{"compound": "Hf1 Pb1 S3", "space_group": "Pnma, No. 62", "method": "r2SCAN shifted to the HSE06 gap", "calculated onset above band gap [eV]": 0.46, "onset of direct absorption at 10 per μm [eV]": 3.00, "direct absorption at 589 nm [per μm]": 0.00, "efficiency of an ideal solar cell 0.5 μm thick by direct absorption [%]": 10.9}
{"compound": "palladium(II) sulfite", "space_group": "C2/m, No. 12", "method": "r2SCAN+rVV10 shifted to the HSE06 gap", "calculated onset above band gap [eV]": 0.76, "onset of direct absorption at 10 per μm [eV]": 3.46, "direct absorption at 589 nm [per μm]": 0.00, "efficiency of an ideal solar cell 0.5 μm thick by direct absorption [%]": 7.2}
{"compound": "Cr1 K1 Se2", "space_group": "R-3m, No. 166", "method": "r2SCAN shifted to the HSE06 gap", "calculated onset above band gap [eV]": 0.57, "onset of direct absorption at 10 per μm [eV]": 2.39, "direct absorption at 589 nm [per μm]": 0.00, "efficiency of an ideal solar cell 0.5 μm thick by direct absorption [%]": 12.9}
{"compound": "As1 Cr1 Se3", "space_group": "Pnma, No. 62", "method": "r2SCAN+rVV10 shifted to the HSE06 gap", "calculated onset above band gap [eV]": 0.33, "onset of direct absorption at 10 per μm [eV]": 1.80, "direct absorption at 589 nm [per μm]": 25, "efficiency of an ideal solar cell 0.5 μm thick by direct absorption [%]": 23.4}
{"compound": "Ag2 Gd1 Se4 Tb1", "space_group": "Cmm2, No. 35", "method": "r2SCAN shifted to the HSE06 gap", "remark": "4f levels left out", "calculated onset above band gap [eV]": 0.48, "onset of direct absorption at 10 per μm [eV]": 2.83, "direct absorption at 589 nm [per μm]": 0.0071, "efficiency of an ideal solar cell 0.5 μm thick by direct absorption [%]": 12.1}
{"compound": "KAl2Br8", "space_group": "P-1", "method": "r2SCAN+rVV10 shifted to the HSE06 gap", "calculated onset above band gap [eV]": 0.03, "onset of direct absorption at 10 per μm [eV]": 3.58, "direct absorption at 589 nm [per μm]": 6.9, "efficiency of an ideal solar cell 0.5 μm thick by direct absorption [%]": 28.9}
{"compound": "Au2 Gd1 O16 S4", "space_group": "C2/m, No. 12", "method": "r2SCAN shifted to the HSE06 gap", "calculated onset above band gap [eV]": 0.12, "onset of direct absorption at 10 per μm [eV]": 3.98, "direct absorption at 589 nm [per μm]": 1.2, "efficiency of an ideal solar cell 0.5 μm thick by direct absorption [%]": 4.4}
{"compound": "As4 Cu2 O16 Zn3", "space_group": "P1, No. 1", "method": "r2SCAN shifted to the HSE06 gap", "calculated onset above band gap [eV]": 0.04, "onset of direct absorption at 10 per μm [eV]": 2.32, "direct absorption at 589 nm [per μm]": 0.00, "efficiency of an ideal solar cell 0.5 μm thick by direct absorption [%]": 19.5}